First-principles data

Formula  Space group  Theory  Remark  Heat of formation [eV/atom]
PdTeI₂  P2₁/m, #11  GAM  doubtful: it includes the strain energy of another functional's geometry  -0.19
Ta₂NbRu₆Pt₃  C2/m, #12  MACE-MPA-0 (machine-learned potential)  -  -0.43
Ba₆Sn₂PbGe₃  C2, #5  DFT-r2SCAN  -  -0.75
Ca₂TeH₂  I4/mmm, #139  RPA@r2SCAN  -  -1.12
YScF₆  Fm3̄m, #225  DFT-r2SCAN  -  -4.33
ScAgNiSn  F-43m  DFT-r2SCAN  -  -0.36
InSn  Pm3̄m, #221  vdW-DF3-opt2  -  0.02
Ti₃Zn₂Al  Cmmm, #65  SOGGA  -  -0.28